amorphous InGaO_x (In/Ga = 1/2), O atom (bonded to 3 Ga; 3.91 Å from the defect) at an O vacancy with one H 2.3 Å away (charge -1; as H on metal; the missing O was bonded to 1 In and 3 Ga; the metals nearest to the vacant site are Ga at 1.6 Å, Ga at 1.7 Å, Ga at 2.3 Å, In at 2.7 Å and Ga at 3.3 Å) by r²SCAN (remark: such values missed their lab check; a learned potential made the glass; metals trap two of the electrons, and in HSE06 such forms are almost never as stable as charge +1) => ¹⁷O C_Q 5.59 MHz, η (EFG) 0.53
O3 adsorbed on GaAs(110), with one OH on each top Ga and one H on each top As, coverage 0.74 per nm², intact by ωB97M-V//r2SCAN+rVV10 (remark: not checked against measurements; the surface is metastable, as it has a lower form; at best metastable, as a reacted form is lower in r2SCAN+rVV10; a bond of the surface opens) => E<sub>ad</sub> (negative values indicate attraction to the surface) -2.03 eV
bare monoclinic ZrO2(-111), ordered monolayer of the alcohol C8H18O (R-OH → RO* + H*, R = octyl, H* on a surface anion) by optB88-vdW on rev-vdW-DF2 geometries (remark: not checked against measurements; a small difference, which magnifies errors; at one density or more, protons moved, so the layer isn't quite the equation's product) => ΔE per added molecule (2.25 → 4.51 molecules/nm², ΔE < 0 favorable) -1.9 eV
unmodified ZrN (100) surface, ordered monolayer of the thiol C8H18S (R-SH → RS* + ½ H2, R = octyl), 3.18 molecules per nm², 1 per cell by BEEF-vdW on rev-vdW-DF2 geometries (remark: not checked against measurements) => energy change per molecule on reaction of the gas with the uncoated surface (negative if energy is released) -2.13 eV, substrate work function before coating 2.70 eV
F/AlN(0001) at θ = 0.75 F per surface Al, P atom (bonded to 3 H, and to Al of the surface) of intact adsorbed PH3, coverage 1.00 per nm² by r2SCAN on r2SCAN+rVV10 geometries (remark: the slab has an unscreened polarization field; a bond of the surface opens) => P Bader charge (ground state) 1.35 e, final-state Bader charge of P, including the core-hole charge 0.07 e, Bader electrons gained by the adsorbate upon core-hole creation (overestimates the charge transfer) 0.20
F_i defect in amorphous In-Ga oxide, cation ratio In:Ga = 1:5 by HSE06 (relaxed in HSE06) (remark: a learned potential made the glass; not checked against measurements; a lower hop is often missed; one hop doesn't show how mobile it is) => σ<sub>site</sub> of the lowest single-jump barrier for F migration, charge -1 0.47 eV
GaN(0001) surface precovered with 3/4 ML OH and 1/4 ML H<sub>2</sub>O atop Ga, with 3.8 HCl per nm² then adsorbed, 1.05 nm² cell by r2SCAN+rVV10 (remark: a rebuilt layer, which a real surface needn't reach; from a provisional projection; the polar slab has an unscreened field; the starting surface has a lower form) => mean N–Ga back-bond ICOHP on the unmodified surface (bonds that stay intact, surface N later lifted and bonded to 2 added H) -5.64 eV, average ICOHP of the intact N–Ga back bonds after modification for a lifted surface N atom bonded to 2 added H -4.37 eV
adsorbed AlH<sub>2</sub>(CH<sub>3</sub>O) on the Al-terminated ZrAl<sub>3</sub>(110) slab in the D0₂₃ structure by detailed balance with unit sticking on r2SCAN+rVV10//rev-vdW-DF2 (remark: the same calculation in rev-vdW-DF2 missed its lab check on binding energies) => desorption rate constant at 200 °C, log10(k/s⁻¹) -11.2, desorption rate constant at 300 °C, log10(k/s⁻¹) -6.2, desorption rate constant at 400 °C, log10(k/s⁻¹) -2.7
O interstitial near the amorphous HfO<sub>2</sub>/amorphous Al<sub>2</sub>O<sub>3</sub> interface, 0.1 Å into the amorphous Al2O3 from interface 2, bonded to 1 Al + 2 Hf + 1 O at charge 0, bonded to 1 Al + 2 Hf at charge -2 by HSE06 (remark: one site in one model; a metastable level; not converged with the cell's size; this method missed its lab check) => ε(-1/-2) − E<sub>VBM</sub>, a-Al<sub>2</sub>O<sub>3</sub> 1.17 eV, CTL (-1/-2) depth below the a-Al<sub>2</sub>O<sub>3</sub> CBM 4.27 eV
amorphous GaZnO_x (Ga/Zn = 5/1), Ga atom (bonded to 5 O at 1.88 to 2.02 Å) (the lower in coupling of 2 such), defect-free, quenched sample 8 by r²SCAN (remark: such values missed their lab check; a learned potential made the glass) => C_Q(⁷¹Ga) -17.0 MHz, η (EFG) 0.88
Cu [Fm-3m], freestanding 1.14 nm (110) film, 9 atomic layers, with 5.5 N atoms/nm² adsorbed in an ordered layer on the top face by PBEsol on rescaled r2SCAN geometries (remark: this method missed its lab check on elements' work functions) => average work function of the top and bottom surfaces 4.73 eV
CH<sub>3</sub>CHCH<sub>2</sub>* on Si/Ti-terminated Ti<sub>5</sub>Si<sub>3</sub>(0001) by rev-vdW-DF2 (remark: the program warned about an electronic state) => shortest adsorbate-to-substrate C–Ti bond distance 2.16 Å, shortest adsorbate-to-substrate H–Ti bond distance 2.06 Å, longest carbon-hydrogen bond length in the adsorbate 1.14 Å, longest C-C bond length in the adsorbate 1.51 Å
a-InGaZnO (In:Ga:Zn = 1:1:2), In atom (bonded to 6 O at 2.07 to 2.52 Å), defect-free, quenched sample 8 by r²SCAN (remark: such values missed their lab check, which had only other elements; a learned potential made the glass) => quadrupole coupling constant C_Q of ¹¹⁵In 339 MHz, η (EFG) 0.47
Ge dangling bond (backed by three Ge) with added F near the nitrided GeO<sub>2</sub>/Ge(001) interface, 0.9 Å into the Ge from interface 2 by r²SCAN (remark: one site in one model; the site was built around H, so may be tight; a lower structure may be missing; not checked against measurements) => energy gained on binding F from an interstitial site 7.0 Å deep in the Ge (positive if bound), with E<sub>F</sub> at the Ge valence-band maximum 1.66 eV, binding energy relative to interstitial F at a depth of 7.0 Å in the Ge (positive if bound) with the Fermi level at Ge midgap 1.39 eV, binding energy with respect to the fluorine interstitial 7.0 Å deep in the germanium (positive when bound) for a Fermi level at the germanium conduction band edge 1.13 eV
bare amorphous Al<sub>2</sub>O<sub>3</sub> substrate, surface Al atom (bonded to 4 O, and to O of the adsorbate; 1.1 Å below the adsorbate-free surface's top heavy atom) beside intact adsorbed acetic acid, coverage 0.90 per nm² by HSE06 ΔSCF on r2SCAN+rVV10 geometries (remark: one small patch, and a learned potential made the glass; its calibration, in a metal, may not carry over; at best metastable, as a reacted form is lower) => E<sub>B</sub>(Al 2p3/2) (adsorbate-free surface E<sub>vac</sub> = 0, calibrated to one experimental line) 80.35 eV
homogeneous gas reaction in which Rh(CH<sub>3</sub>)<sub>2</sub>Cl and Al(CH<sub>3</sub>)<sub>3</sub> swap ligands to yield Rh(CH<sub>3</sub>)<sub>3</sub> and Al(CH<sub>3</sub>)<sub>2</sub>Cl by PBE0-D3(BJ)//ωB97X-D3(BJ) (remark: not checked against measurements) => 298 K reaction enthalpy -91.6 kJ mol⁻¹
gaseous Sb(NEtMe)2, name: bis(ethylmethylamido)antimony by ωB97M-V//ωB97X-D3(BJ) (remark: not checked against measurements) => electron affinity (adiabatic) 1.14 eV
bixbyite La<sub>2</sub>O<sub>3</sub>, Ru interstitial (Ru<sub>i</sub>) by DD-RSH-CAM (remark: a lower state may be missing; a further charge may be stable; this method missed its lab check) => highest stable charge q 5 e, lower limit of the stable charge states 0.00 e
a-InGaZnO (In:Ga:Zn = 1:3:6), Zn atom (bonded to 3 O and 1 H; to 4 O without the defect; 1.68 Å from the defect) at an O vacancy holding one H (charge +1; as H on metal; the missing O was bonded to 4 Zn; nearest metals Zn at 2.0 Å, Zn at 2.0 Å, Zn at 2.9 Å, Zn at 2.9 Å and Zn at 3.3 Å) by HSE06 on r2SCAN geometries (remark: such values missed their lab check; a learned potential made the glass) => ⁶⁷Zn quadrupolar coupling constant C_Q 20.1 MHz
hexagonal wurtzite CdS (P6₃mc) containing 5.5×10²⁰ Cl per cm³ on S sites, 2.78% of them, periodic array of neutral dopants, at the undoped r2SCAN+rVV10 lattice, no spin-orbit coupling by HSE06 on r2SCAN geometries (remark: this method missed its lab check) => theoretical doping-induced band gap change between the host-like band edges -0.082 eV
m-phase HfO<sub>2</sub>(010) film between TiN(001) contacts, N atom (bonded to 5 Ti at 2.01 to 2.11 Å; 2.2 Å from the defect's centre; 2.0 Å into the electrode from the electrode's outer plane) at a Ti vacancy (4.2 Å into the electrode from the electrode's outer plane) in a stack by PBEsol ΔSCF on r2SCAN geometries (remark: atoms' shifts narrowly missed their lab check; one small model of the interface; the stack has a lower, rebuilt form) => N 1s chemical shift relative to the same atom in the absence of the defect -0.59 eV, initial-state part of the defect-induced N 1s BE shift (same atom, with vs. without the defect) -0.51 eV, core-hole screening contribution to the N 1s shift with respect to the same atom in the absence of the defect -0.08 eV
surface reaction SiH<sub>3</sub>Cl_ad → SiH<sub>2</sub>Cl_ad + H_ad on Si-terminated TaSi<sub>2</sub>(10-12) in the presence of 7.9 coadsorbed Br per nm², 1.53 nm² cell by optB88-vdW//rev-vdW-DF2 (remark: the same calculation in rev-vdW-DF2 missed its lab check on clean surfaces' barriers; the surface itself rearranges; an adsorbed state may be short-lived; the layer has a lower arrangement that the search missed; may include a further rebuilding of the surface) => forward barrier E<sub>a</sub>,fwd, referenced to the adsorbed reactant 1.27 eV
underdense amorphous InGaZnO<sub>4</sub> of density 4.75 g/cm³, O atom (of a hydroxyl; neighbours Zn at 1.93 Å (which has 4 O), In at 2.06 Å (5 O); H at 0.972 Å; 0.97 Å from the defect) at interstitial H (charge -1; as a hydroxyl; nearest metals In at 2.5 Å, Zn at 2.7 Å, Zn at 2.7 Å, In at 3.6 Å and Ga at 3.6 Å) by LAK ΔSCF on r2SCAN geometries (remark: a learned potential made the glass; metals trap two of the electrons, and in HSE06 such forms are almost never as stable as charge +1; without the cell's charged background, about 0.2 eV higher per unit of positive charge) => O 1s core-level binding energy shift relative to the O average in the defect-free film 1.12 eV
InH<sub>2</sub>F + H<sub>2</sub> → InH<sub>3</sub> + HF (gas-phase protonolysis) by ωB97M-V//ωB97X-D3(BJ) => 298 K reaction enthalpy 64.7 kJ mol⁻¹, Δ<sub>r</sub>G(100 °C, 1 bar) 62.1 kJ mol⁻¹, Δ<sub>r</sub>G(200 °C, 1 bar) 61.7 kJ mol⁻¹, Δ<sub>r</sub>G(300 °C, 1 bar) 61.4 kJ mol⁻¹, Δ<sub>r</sub>G(400 °C, 1 bar) 61.2 kJ mol⁻¹